Computed values

[PBEsol ΔSCF on r2SCAN+rVV10 geometries] Si(100)-(2×1), with one H on each dimer atom, surface Si atom (bonded to 3 Si, and to O of the adsorbate; level with the adsorbate-free surface's top heavy atom) beside reacted butanal (turned into C4H9O (with H from the slab, on Si)), coverage 0.85 per nm² (remark: other products may be lower): binding energy Eb of the silicon 2p3/2 level with respect to the vacuum level of the surface without adsorbates (calibrated to one measured line) = 104.73 eV, binding energy offset of the silicon 2p3/2 photoemission peak from the substrate's own peak = 0.74 eV
[r2SCAN ΔSCF on r2SCAN+rVV10 geometries] bare CoSi2(111) slab whose topmost trilayer is Si–Co–Si, surface Si atom (bonded to 3 Co and 3 Si, and to C of the adsorbate; 0.1 Å below the adsorbate-free surface's top heavy atom) beside intact adsorbed pyrrole, adsorbed at an areal density of 0.91/nm² (remark: its lab check passed, but had no case like this): Si 2p3/2 BE (vs. EF, one-point calibration to experiment) = 99.19 eV, binding energy offset of the silicon 2p3/2 photoemission peak from the substrate's own peak = -0.20 eV, Si 2p3/2 core-level shift excluding final-state screening, relative to the same line of the substrate = -0.05 eV, final-state (screening) contribution to the Si 2p3/2 binding energy shift from the substrate line = -0.15 eV
[r2SCAN ΔSCF on r2SCAN+rVV10 geometries] a-SiO2 (4.1 OH/nm²), surface Si atom (bonded to 3 O, and to N of the adsorbate; 1.7 Å below the adsorbate-free surface's top heavy atom) beside the adsorbed product of the step OH* + aniline → NHPh* + H2O, adsorbed at an areal density of 0.69/nm² (remark: its lab check passed, but had no case like this; one small patch, and a learned potential made the glass; the surface is metastable, as it has a lower form; the product may have lower forms): binding energy Eb of the silicon 2p3/2 level with respect to the vacuum level of the surface without adsorbates (calibrated to one measured line) = 108.52 eV, binding energy offset of the silicon 2p3/2 photoemission peak from the substrate's own peak = -0.34 eV, Si 2p3/2 core-level shift excluding final-state screening, relative to the same line of the substrate = -0.24 eV, final-state (screening) contribution to the Si 2p3/2 binding energy shift from the substrate line = -0.10 eV
[HSE06 ΔSCF on r2SCAN+rVV10 geometries] β-Si3N4(0001) with 6.0 Si-H and 6.0 NH per nm², surface Si atom (bonded to H and 3 N; 0.1 Å below the surface's top heavy atom; one of 9 alike) (remark: its lab check passed, but had no case like this): Si 2p3/2 core ionization energy (vacuum-level reference, calibrated using one measured peak) = 105.55 eV, binding energy offset of the silicon 2p3/2 photoemission peak from the substrate's own peak = -0.06 eV
[RPBE ΔSCF on r2SCAN+rVV10 geometries] pristine NiSi(010) in the Pnma setting with b as the smallest lattice parameter, surface Si atom (bonded to 4 Ni and Si, and to I of the adsorbate; level with the adsorbate-free surface's top heavy atom; one of 2 alike) beside reacted SiI4 (split into I2Si (on Ni and Si) and 2 × I (on Ni and Si)), adsorbed at an areal density of 0.89/nm² (remark: its lab check passed, but had no case like this; the thin slab distorts; the surface is metastable, as it has a lower form; other products may be lower): Si 2p3/2 BE (vs. EF, one-point calibration to experiment) = 99.70 eV, binding energy offset of the silicon 2p3/2 photoemission peak from the substrate's own peak = 0.02 eV